Relaxed structures from a DFT study of Ti on Al's site at the threading edge (a-type) dislocation in AlN (P63mc)

They can include metastable forms and reference structures, such as a clean host or a free molecule. Learned potentials proposed many of the starting structures, and made any amorphous part.

The defect in the dipole's cell (Al339N340Ti, charge -2, net moment 1 μB), relaxed in r2SCAN:
680
Lattice="26.4386 0 -0.0002 1.6211 26.9622 -0.0001 0 0 9.9566" pbc="T T T"
N 8.994 9.063 1.828
N 22.226 16.208 1.83
N 23.625 18.933 1.802
N 19.866 22 1.76
N 22.169 0.142 1.897
N 18.895 0.189 1.895
N 25.474 0.253 1.895
N 2.359 0.428 1.895
N 15.56 0.39 1.9
N 5.674 0.603 1.899
N 12.241 0.589 1.9
N 8.958 0.681 1.901
N 20.554 2.819 1.895
N 23.787 2.826 1.896
N 0.621 2.933 1.897
N 17.308 2.908 1.899
N 3.937 3.104 1.899
N 13.999 3.095 1.902
N 7.295 3.312 1.903
N 10.644 3.315 1.905
N 18.999 5.524 1.896
N 22.176 5.479 1.894
N 25.361 5.517 1.896
N 2.148 5.641 1.901
N 15.794 5.649 1.903
N 5.443 5.857 1.909
N 12.507 5.874 1.912
N 8.979 6.255 1.938
N 20.659 8.193 1.887
N 23.721 8.18 1.887
N 17.62 8.297 1.889
N 26.776 8.265 1.887
N 3.342 8.449 1.885
N 14.637 8.484 1.887
N 6.222 8.738 1.863
N 11.768 8.764 1.863
N 22.2 10.884 1.877
N 25.187 10.926 1.878
N 19.222 10.971 1.88
N 1.699 11.101 1.881
N 16.289 11.166 1.884
N 4.602 11.356 1.878
N 13.385 11.391 1.878
N 7.495 11.614 1.865
N 10.489 11.624 1.865
N 20.734 13.623 1.867
N 23.689 13.579 1.863
N 26.614 13.75 1.873
N 17.832 13.856 1.88
N 3.076 14.006 1.88
N 14.913 14.057 1.88
N 6 14.225 1.876
N 11.986 14.246 1.877
N 8.992 14.306 1.875
N 25.118 16.368 1.855
N 19.374 16.546 1.876
N 1.555 16.662 1.876
N 16.44 16.731 1.876
N 4.491 16.867 1.879
N 13.493 16.899 1.88
N 7.481 16.976 1.881
N 10.496 16.986 1.881
N 21.051 19.237 1.916
N 26.395 19.307 1.862
N 18.053 19.388 1.869
N 2.9 19.503 1.876
N 5.919 19.626 1.882
N 15.066 19.551 1.881
N 8.976 19.677 1.885
N 12.034 19.652 1.885
N 24.134 21.783 1.877
N 27.429 22.047 1.883
N 4.197 22.214 1.887
N 16.796 22.152 1.89
N 7.371 22.315 1.89
N 10.525 22.34 1.89
N 13.665 22.284 1.89
N 22.134 24.387 1.9
N 25.522 24.52 1.891
N 2.421 24.724 1.89
N 18.719 24.663 1.903
N 5.704 24.888 1.893
N 15.414 24.853 1.892
N 8.946 24.98 1.895
N 12.17 24.97 1.895
Al 22.224 17.935 2.448
Al 22.769 20.459 2.444
Al 18.349 21.165 2.45
Al 20.332 23.645 2.444
Al 22.165 1.947 2.473
Al 18.919 1.992 2.473
Al 25.439 2.046 2.475
Al 2.309 2.215 2.477
Al 15.62 2.177 2.478
Al 5.645 2.401 2.478
Al 12.292 2.387 2.479
Al 8.97 2.49 2.479
Al 20.577 4.615 2.478
Al 23.772 4.622 2.479
Al 0.558 4.722 2.481
Al 17.373 4.704 2.481
Al 3.832 4.888 2.484
Al 14.113 4.882 2.485
Al 7.191 5.098 2.505
Al 10.756 5.103 2.505
Al 19.106 7.321 2.484
Al 22.185 7.275 2.482
Al 25.274 7.312 2.484
Al 1.907 7.43 2.487
Al 16.058 7.444 2.487
Al 4.911 7.62 2.49
Al 13.073 7.638 2.491
Al 7.745 7.925 2.496
Al 10.256 7.944 2.5
Al 20.687 9.988 2.482
Al 23.703 9.973 2.481
Al 17.699 10.099 2.484
Al 26.71 10.06 2.483
Al 3.231 10.246 2.484
Al 14.761 10.289 2.483
Al 6.134 10.514 2.481
Al 11.862 10.54 2.482
Al 8.996 10.761 2.48
Al 22.199 12.67 2.475
Al 25.188 12.711 2.477
Al 19.226 12.765 2.479
Al 1.692 12.896 2.48
Al 16.315 12.975 2.48
Al 4.6 13.146 2.481
Al 13.399 13.183 2.481
Al 7.514 13.365 2.485
Al 10.478 13.376 2.485
Al 23.699 15.347 2.467
Al 20.72 15.405 2.471
Al 26.623 15.537 2.474
Al 17.857 15.675 2.476
Al 3.077 15.802 2.479
Al 14.928 15.856 2.479
Al 6.011 16.001 2.483
Al 11.979 16.023 2.483
Al 8.993 16.077 2.484
Al 25.083 18.141 2.457
Al 19.506 18.392 2.472
Al 1.479 18.462 2.473
Al 16.529 18.531 2.474
Al 4.437 18.653 2.478
Al 13.534 18.688 2.479
Al 7.46 18.758 2.48
Al 10.503 18.768 2.481
Al 25.884 21.047 2.45
Al 2.64 21.276 2.465
Al 15.209 21.336 2.474
Al 5.81 21.408 2.473
Al 12.088 21.438 2.477
Al 8.957 21.462 2.476
Al 23.87 23.571 2.453
Al 27.24 23.82 2.462
Al 17.022 23.924 2.463
Al 4.097 23.995 2.469
Al 7.344 24.103 2.473
Al 10.557 24.129 2.475
Al 13.771 24.069 2.471
Al 22.139 26.222 2.463
Al 25.46 26.317 2.467
Al 18.808 26.433 2.47
Al 2.352 26.507 2.471
Al 15.487 26.638 2.473
Al 5.669 26.677 2.473
Al 8.951 26.776 2.475
Al 12.206 26.764 2.475
N 7.712 7.84 4.349
N 8.997 10.73 4.337
N 23.705 15.321 4.343
N 20.702 15.361 4.348
N 22.186 17.912 4.313
N 25.088 18.114 4.327
N 22.868 20.563 4.323
N 18.914 2.02 4.387
N 22.168 1.973 4.385
N 25.445 2.076 4.384
N 2.314 2.247 4.387
N 15.617 2.206 4.389
N 5.65 2.43 4.393
N 12.284 2.417 4.394
N 8.969 2.515 4.394
N 20.579 4.629 4.383
N 23.774 4.638 4.383
N 0.558 4.742 4.384
N 17.375 4.72 4.386
N 3.83 4.911 4.389
N 14.115 4.903 4.392
N 7.209 5.133 4.397
N 10.738 5.136 4.4
N 19.111 7.316 4.377
N 22.187 7.274 4.376
N 25.272 7.311 4.376
N 1.895 7.423 4.374
N 16.071 7.432 4.376
N 4.881 7.597 4.369
N 13.104 7.611 4.371
N 10.285 7.85 4.351
N 20.685 9.972 4.37
N 23.707 9.96 4.37
N 26.718 10.044 4.371
N 17.692 10.077 4.372
N 3.239 10.226 4.371
N 14.755 10.264 4.373
N 6.139 10.486 4.362
N 11.857 10.508 4.362
N 22.199 12.646 4.361
N 19.21 12.734 4.365
N 25.201 12.69 4.362
N 1.711 12.872 4.368
N 16.297 12.944 4.371
N 4.617 13.122 4.368
N 13.382 13.157 4.369
N 7.523 13.343 4.36
N 10.47 13.354 4.36
N 26.641 15.512 4.358
N 17.831 15.632 4.366
N 3.094 15.778 4.368
N 14.908 15.831 4.37
N 6.021 15.984 4.368
N 11.967 16.005 4.369
N 8.992 16.063 4.368
N 19.441 18.313 4.356
N 1.485 18.439 4.362
N 16.504 18.512 4.367
N 4.442 18.641 4.371
N 13.519 18.675 4.373
N 7.46 18.751 4.373
N 10.497 18.761 4.374
N 25.918 21.062 4.372
N 18.291 21.176 4.359
N 2.65 21.283 4.377
N 15.194 21.34 4.378
N 5.811 21.415 4.379
N 12.081 21.442 4.38
N 8.955 21.468 4.38
N 23.883 23.619 4.376
N 20.366 23.662 4.379
N 27.248 23.853 4.378
N 4.102 24.02 4.381
N 17.01 23.958 4.38
N 7.346 24.121 4.383
N 10.555 24.145 4.384
N 13.763 24.089 4.383
N 22.138 26.257 4.384
N 25.467 26.356 4.382
N 2.359 26.543 4.383
N 18.808 26.461 4.384
N 5.674 26.707 4.386
N 15.479 26.672 4.387
N 8.952 26.8 4.388
N 12.201 26.789 4.388
Al 5.431 5.864 4.945
Al 12.526 5.878 4.945
Al 8.989 6.309 4.867
Al 8.995 9.005 4.95
Al 23.554 18.937 4.933
Al 21.004 19.264 4.944
Al 24.136 21.78 4.93
Al 22.127 24.395 4.941
Al 18.889 0.199 4.959
Al 22.161 0.154 4.954
Al 25.469 0.275 4.959
Al 15.57 0.399 4.964
Al 2.357 0.454 4.963
Al 5.676 0.624 4.963
Al 12.248 0.604 4.963
Al 8.962 0.696 4.963
Al 20.552 2.829 4.962
Al 23.784 2.84 4.962
Al 17.309 2.921 4.963
Al 0.618 2.954 4.963
Al 3.934 3.128 4.962
Al 14.006 3.111 4.963
Al 7.297 3.337 4.957
Al 10.648 3.335 4.958
Al 19.004 5.529 4.964
Al 22.175 5.486 4.965
Al 25.356 5.527 4.964
Al 2.137 5.652 4.961
Al 15.807 5.655 4.961
Al 20.66 8.192 4.969
Al 23.719 8.181 4.969
Al 17.625 8.291 4.97
Al 26.772 8.263 4.97
Al 3.335 8.438 4.971
Al 14.647 8.469 4.971
Al 6.226 8.705 4.962
Al 11.766 8.728 4.963
Al 22.198 10.88 4.969
Al 25.19 10.921 4.97
Al 19.216 10.963 4.97
Al 1.705 11.089 4.971
Al 16.284 11.151 4.969
Al 4.613 11.336 4.969
Al 13.378 11.371 4.97
Al 7.508 11.587 4.969
Al 10.482 11.598 4.969
Al 20.725 13.618 4.967
Al 23.687 13.579 4.967
Al 26.62 13.741 4.967
Al 17.824 13.845 4.965
Al 3.088 13.988 4.968
Al 14.906 14.042 4.969
Al 6.013 14.207 4.971
Al 11.978 14.229 4.971
Al 8.995 14.292 4.97
Al 22.208 16.227 4.958
Al 25.107 16.367 4.958
Al 19.371 16.537 4.956
Al 1.554 16.647 4.964
Al 16.445 16.722 4.967
Al 4.494 16.853 4.97
Al 13.492 16.887 4.971
Al 7.484 16.967 4.972
Al 10.497 16.977 4.972
Al 26.352 19.288 4.959
Al 18.077 19.383 4.957
Al 2.879 19.492 4.969
Al 15.079 19.544 4.971
Al 5.912 19.622 4.971
Al 12.04 19.647 4.972
Al 8.976 19.675 4.972
Al 27.416 22.055 4.956
Al 4.188 22.224 4.965
Al 16.82 22.158 4.961
Al 7.37 22.323 4.968
Al 10.531 22.345 4.969
Al 13.68 22.287 4.969
Al 25.508 24.539 4.952
Al 18.74 24.641 4.96
Al 2.412 24.746 4.96
Al 5.701 24.906 4.964
Al 15.428 24.864 4.964
Al 8.95 24.994 4.965
Al 12.178 24.98 4.965
Al 19.951 21.881 5.072
N 6.222 8.738 6.841
N 11.768 8.764 6.841
N 8.994 9.063 6.806
N 7.495 11.614 6.843
N 10.489 11.625 6.843
N 20.734 13.625 6.844
N 23.688 13.582 6.843
N 22.225 16.216 6.818
N 25.117 16.371 6.833
N 19.374 16.549 6.845
N 23.621 18.944 6.788
N 21.04 19.236 6.843
N 26.393 19.308 6.842
N 18.051 19.392 6.838
N 24.137 21.791 6.844
N 22.171 0.146 6.87
N 18.896 0.191 6.878
N 25.475 0.254 6.872
N 2.36 0.428 6.873
N 15.558 0.395 6.876
N 5.674 0.603 6.877
N 12.241 0.589 6.878
N 8.958 0.681 6.879
N 20.554 2.82 6.874
N 23.787 2.827 6.873
N 0.622 2.933 6.875
N 17.307 2.909 6.877
N 3.937 3.104 6.878
N 13.999 3.097 6.88
N 7.295 3.312 6.881
N 10.644 3.315 6.883
N 18.999 5.524 6.875
N 22.176 5.48 6.872
N 25.362 5.517 6.874
N 2.148 5.641 6.879
N 15.794 5.65 6.881
N 5.443 5.857 6.887
N 12.507 5.874 6.89
N 8.979 6.255 6.916
N 20.659 8.193 6.865
N 23.721 8.181 6.865
N 17.62 8.298 6.867
N 26.776 8.266 6.866
N 3.342 8.45 6.863
N 14.637 8.484 6.865
N 22.2 10.885 6.855
N 25.187 10.927 6.856
N 19.222 10.972 6.858
N 1.699 11.101 6.859
N 16.289 11.166 6.862
N 4.602 11.356 6.856
N 13.385 11.392 6.856
N 26.613 13.751 6.852
N 17.832 13.858 6.857
N 3.076 14.006 6.858
N 14.913 14.057 6.858
N 6 14.225 6.855
N 11.986 14.246 6.855
N 8.992 14.306 6.854
N 1.555 16.663 6.854
N 16.44 16.733 6.855
N 4.49 16.867 6.857
N 13.493 16.9 6.859
N 7.481 16.976 6.859
N 10.496 16.986 6.859
N 2.899 19.503 6.855
N 5.919 19.626 6.861
N 15.067 19.552 6.861
N 8.976 19.677 6.863
N 12.034 19.652 6.863
N 19.903 22.015 6.914
N 27.428 22.047 6.859
N 4.196 22.214 6.865
N 16.797 22.156 6.854
N 7.371 22.315 6.868
N 10.526 22.34 6.868
N 13.666 22.284 6.867
N 22.149 24.402 6.859
N 25.524 24.523 6.868
N 2.421 24.724 6.868
N 18.71 24.68 6.863
N 5.704 24.888 6.871
N 15.414 24.854 6.872
N 8.946 24.98 6.873
N 12.17 24.97 6.873
Al 20.716 15.408 7.449
Al 23.698 15.352 7.448
Al 22.211 17.953 7.43
Al 25.078 18.145 7.442
Al 22.772 20.486 7.43
Al 25.883 21.051 7.429
Al 18.34 21.167 7.415
Al 2.64 21.277 7.443
Al 23.871 23.578 7.429
Al 20.351 23.699 7.432
Al 27.241 23.82 7.44
Al 17.028 23.926 7.44
Al 4.097 23.996 7.447
Al 22.148 26.229 7.442
Al 25.461 26.32 7.443
Al 2.353 26.507 7.449
Al 22.167 1.95 7.45
Al 18.919 1.994 7.453
Al 25.44 2.047 7.453
Al 2.309 2.215 7.455
Al 15.619 2.18 7.457
Al 5.645 2.401 7.457
Al 12.291 2.387 7.457
Al 8.97 2.49 7.457
Al 20.577 4.616 7.457
Al 23.773 4.623 7.457
Al 0.558 4.722 7.459
Al 17.373 4.704 7.459
Al 3.832 4.888 7.463
Al 14.112 4.883 7.463
Al 7.191 5.098 7.484
Al 10.756 5.103 7.483
Al 19.106 7.322 7.462
Al 22.185 7.276 7.461
Al 25.274 7.313 7.462
Al 1.907 7.43 7.466
Al 16.058 7.444 7.466
Al 4.911 7.62 7.469
Al 13.073 7.639 7.469
Al 7.745 7.925 7.474
Al 10.256 7.945 7.479
Al 20.687 9.989 7.46
Al 23.703 9.974 7.46
Al 17.699 10.099 7.462
Al 26.71 10.061 7.462
Al 3.231 10.247 7.462
Al 14.761 10.289 7.462
Al 6.134 10.514 7.459
Al 11.862 10.54 7.46
Al 8.996 10.761 7.458
Al 22.198 12.671 7.454
Al 25.187 12.713 7.457
Al 19.226 12.767 7.457
Al 1.691 12.897 7.459
Al 16.316 12.976 7.458
Al 4.6 13.146 7.459
Al 13.399 13.183 7.46
Al 7.514 13.365 7.463
Al 10.478 13.376 7.463
Al 26.621 15.539 7.453
Al 17.858 15.676 7.453
Al 3.076 15.802 7.457
Al 14.928 15.857 7.458
Al 6.01 16.001 7.461
Al 11.98 16.023 7.462
Al 8.993 16.077 7.462
Al 19.499 18.394 7.451
Al 1.477 18.462 7.452
Al 16.531 18.533 7.454
Al 4.437 18.653 7.457
Al 13.534 18.688 7.458
Al 7.459 18.758 7.459
Al 10.503 18.768 7.459
Al 15.212 21.34 7.451
Al 5.809 21.408 7.451
Al 12.089 21.438 7.454
Al 8.957 21.462 7.454
Al 7.344 24.103 7.452
Al 10.558 24.129 7.453
Al 13.771 24.07 7.45
Al 18.803 26.438 7.454
Al 15.487 26.639 7.451
Al 5.669 26.677 7.451
Al 8.951 26.776 7.453
Al 12.206 26.765 7.453
N 4.881 7.597 9.347
N 13.103 7.611 9.349
N 7.712 7.84 9.327
N 10.285 7.85 9.329
N 20.685 9.972 9.348
N 23.707 9.961 9.348
N 26.717 10.047 9.349
N 3.239 10.226 9.35
N 6.139 10.486 9.34
N 11.856 10.507 9.34
N 8.997 10.73 9.315
N 22.199 12.646 9.339
N 19.21 12.731 9.343
N 25.198 12.694 9.341
N 1.709 12.874 9.346
N 16.293 12.938 9.349
N 4.616 13.122 9.347
N 13.38 13.155 9.347
N 7.523 13.343 9.338
N 10.469 13.354 9.338
N 23.696 15.333 9.323
N 20.7 15.356 9.325
N 26.635 15.516 9.337
N 17.82 15.613 9.344
N 3.091 15.779 9.346
N 14.902 15.826 9.348
N 6.02 15.984 9.346
N 11.965 16.005 9.347
N 8.991 16.063 9.346
N 22.143 17.949 9.293
N 25.07 18.122 9.309
N 19.405 18.254 9.328
N 1.479 18.439 9.341
N 16.486 18.499 9.346
N 4.44 18.641 9.349
N 22.905 20.606 9.292
N 18.198 21.122 9.319
N 20.431 23.825 9.324
N 18.915 2.025 9.365
N 22.175 1.985 9.363
N 25.447 2.079 9.362
N 2.315 2.248 9.365
N 15.615 2.21 9.368
N 5.65 2.431 9.371
N 12.283 2.418 9.372
N 8.969 2.516 9.372
N 20.579 4.631 9.362
N 23.776 4.641 9.361
N 0.559 4.743 9.362
N 17.374 4.721 9.365
N 3.83 4.912 9.368
N 14.114 4.904 9.371
N 7.209 5.133 9.376
N 10.737 5.136 9.378
N 19.111 7.316 9.355
N 22.187 7.275 9.354
N 25.272 7.313 9.354
N 1.895 7.425 9.353
N 16.071 7.432 9.354
N 17.692 10.075 9.35
N 14.753 10.262 9.351
N 13.514 18.676 9.352
N 7.459 18.751 9.352
N 10.494 18.761 9.352
N 25.931 21.071 9.351
N 2.653 21.284 9.355
N 15.182 21.344 9.357
N 5.812 21.415 9.357
N 12.077 21.443 9.358
N 8.953 21.468 9.358
N 23.896 23.637 9.358
N 27.253 23.856 9.357
N 4.103 24.021 9.36
N 17.014 23.959 9.359
N 7.346 24.122 9.361
N 10.554 24.145 9.362
N 13.762 24.091 9.362
N 22.165 26.293 9.365
N 25.474 26.365 9.36
N 2.362 26.545 9.361
N 18.801 26.471 9.369
N 5.675 26.708 9.364
N 15.478 26.675 9.366
N 8.952 26.801 9.366
N 12.201 26.79 9.366
Al 8.989 6.309 9.845
Al 18.893 0.201 9.931
Al 22.173 0.17 9.935
Al 25.473 0.279 9.937
Al 15.57 0.401 9.942
Al 2.358 0.455 9.941
Al 5.676 0.624 9.942
Al 12.247 0.605 9.942
Al 8.962 0.696 9.941
Al 20.553 2.83 9.94
Al 23.788 2.846 9.94
Al 17.308 2.922 9.941
Al 0.62 2.955 9.941
Al 3.935 3.129 9.941
Al 14.005 3.112 9.941
Al 7.297 3.337 9.935
Al 10.648 3.335 9.936
Al 19.004 5.53 9.943
Al 22.175 5.487 9.943
Al 25.357 5.529 9.942
Al 2.138 5.653 9.939
Al 15.807 5.655 9.939
Al 5.431 5.865 9.924
Al 12.526 5.878 9.924
Al 20.66 8.192 9.947
Al 23.719 8.182 9.947
Al 17.625 8.29 9.948
Al 26.772 8.264 9.948
Al 3.335 8.438 9.949
Al 14.646 8.468 9.949
Al 6.226 8.706 9.941
Al 11.766 8.728 9.942
Al 8.995 9.005 9.928
Al 22.198 10.881 9.948
Al 25.188 10.924 9.948
Al 19.216 10.961 9.948
Al 1.705 11.09 9.949
Al 16.282 11.147 9.948
Al 4.613 11.337 9.948
Al 13.378 11.37 9.948
Al 7.508 11.587 9.947
Al 10.481 11.598 9.947
Al 20.725 13.616 9.945
Al 23.683 13.587 9.944
Al 26.618 13.744 9.945
Al 17.819 13.834 9.944
Al 3.087 13.989 9.947
Al 14.905 14.039 9.947
Al 6.012 14.208 9.949
Al 11.977 14.229 9.949
Al 8.994 14.293 9.949
Al 22.196 16.251 9.926
Al 25.1 16.375 9.938
Al 19.359 16.511 9.938
Al 1.551 16.648 9.943
Al 16.44 16.713 9.943
Al 4.492 16.853 9.949
Al 13.491 16.887 9.949
Al 23.526 18.961 9.902
Al 18.07 19.344 9.941
Al 20.924 19.325 9.939
Al 26.344 19.291 9.936
Al 2.876 19.493 9.946
Al 15.074 19.544 9.947
Al 5.911 19.622 9.949
Al 12.037 19.648 9.95
Al 8.975 19.675 9.95
Al 24.156 21.797 9.913
Ti 19.91 21.853 9.865
Al 27.424 22.059 9.935
Al 4.19 22.224 9.943
Al 7.37 22.324 9.946
Al 10.529 22.346 9.947
Al 13.673 22.289 9.947
Al 22.145 24.438 9.922
Al 25.515 24.548 9.93
Al 18.767 24.639 9.944
Al 2.414 24.748 9.939
Al 5.702 24.907 9.942
Al 15.43 24.867 9.939
Al 8.95 24.994 9.944
Al 12.178 24.982 9.943
Al 7.483 16.967 9.95
Al 10.496 16.977 9.95
Al 16.8 22.165 9.955
